Simulation summary

HfGeSi [C2/c] by PET-OMat-S (machine-learned potential) => E_f -0.45 eV/atom